Calculated properties

GGA-PBE run on SnSi4C (space group Cm), -0.75% biaxial strain in the (010) plane finished: maximum distance from Si to its first-shell neighbors = 2.585 Å, out-of-plane strain ε⊥ for the (010) orientation = 0.454 %
GGA-PBE run on monoclinic Pd2Pt2GeSi3 (space group Pm, monoclinic), +1% biaxial strain in the (001) plane finished: maximum distance from Si to its first-shell neighbors = 2.944 Å, out-of-plane strain ε⊥ for the (001) orientation = -1.058 %
GGA-PBEsol run on monoclinic Ti3HfSi2Ge2 (space group Pm, monoclinic), at 6 GPa finished: maximum distance from Si to its first-shell neighbors = 2.877 Å, relative volume change = -3.704 %
GGA-PBE run on orthorhombic ordered Sn0.5Ge0.25Si0.25 (space group Pmm2, orthorhombic), -1.5% uniaxial strain along [100] finished: maximum distance from Si to its first-shell neighbors = 2.632 Å, mean lateral strain ε_lat = 0.355 %
GGA-PBEsol run on Co2Ni2GeSi3 (space group Pm), -4.5% biaxial strain in the (100) plane finished: maximum distance from Si to its first-shell neighbors = 2.680 Å, out-of-plane strain ε⊥ for the (100) orientation = 4.954 %
GGA-PBEsol run on orthorhombic GeSi2O6 (space group C222, orthorhombic), +1% biaxial strain in the (010) plane finished: maximum distance from Si to its first-shell neighbors = 1.623 Å, out-of-plane strain ε⊥ for the (010) orientation = -1.238 %
GGA-PBE run on monoclinic GeSiN2O (space group Cc, monoclinic), at 4 GPa finished: maximum distance from Si to its first-shell neighbors = 1.738 Å, relative volume change = -4.362 %
GGA-PBEsol run on orthorhombic NiSi (nickel monosilicide) (space group Pmmn, orthorhombic), +2.4% biaxial strain in the (100) plane finished: maximum distance from Si to its first-shell neighbors = 2.399 Å, out-of-plane strain ε⊥ for the (100) orientation = -3.755 %